First-principles data

[PBE] orthorhombic CrGeTe2 (Pnnm, orthorhombic), (001) face, 4.1 Å film: mean nearest-neighbor separation = 2.746 Å, vertical distance between the film's topmost and bottommost nuclei = 2.070 Å, closest atom–atom distance = 2.741 Å